At the evGW0 from r²SCAN level, LiInGeO$_{4}$ (P4$_{1}$22, #91) shows a minimum direct band gap (evGW0) of 5.09 eV.